| Formula | Symmetry | Case | Method | Remark | Result |
|---|---|---|---|---|---|
| HfSe2 (001) surface | #14 | 13.2 Å thick film | DFT (PBEsol) | - | ionization potential (IP) 5.41 eV |
| SrCaMoWO8 | #82 | - | DFT (r2SCAN) | doubtful: it includes the strain energy of another functional's geometry | alloy formation enthalpy from the I-4 parent compounds SrCaW2O8 and SrCaMo2O8 -0.541 meV per atom |
| CdB4Sn | Pmmm | - | rev-vdW-DF2 | - | DOS within ~0.4 eV of E_F 0.260 states/eV per atom |
| W2S3Se | Cm | sheet, 1 layer | DFT-LDA | doubtful | ionization potential (IP) 5.59 eV |
| Zn3S2Se (010) surface | #44 | 5.8 Å thick film | HSE06@PBE | - | calculated bandgap 3.09 eV |
| beta-MgCl2 | P-3m1 | Ga substituting for Mg, 1 in 9 | PBE+D3(BJ) | - | cell spin magnetic moment 0.926 Bohr magnetons; largest single-site spin moment (m_max) 0.386 Bohr magnetons |
| PbSnPCl | R3m | Se substituting for P, 1 in 7 | DFT (PBEsol) | - | DOS within ~0.4 eV of E_F 0.147 states/eV per atom |
| ZrTaSi2 | #166 | substitutional Ti on the Zr site, sublattice concentration 1/7 | DFT (r2SCAN) | - | DOS within ~0.4 eV of E_F 0.486 states/eV per atom |
| InAlP2 | P-4m2 | (100) surface, 14.0 Å film | HSE06@PBE | - | electron affinity (EA) 4.06 eV |
| TiSSe | - | nanosheet | DFT-LDA | - | work function Φ 5.72 eV |
| Y2Ti2GeSi | #99 | substitutional Sn on the Ge site, sublattice concentration 1/4 | DFT (PBE) | doubtful: it includes the strain energy of another functional's geometry | energy of substitution 0.72 eV |
| Mo3S4Te2 | - | neutral vacant S site (site 3 of 4) in a sheet, 27-site supercell | DFT (PBEsol) | - | distance between the outermost atomic planes 3.548 Å; mean outward relaxation of the nearest neighbours around the defect -0.005 Å; largest host-atom relaxation distance 0.067 Å |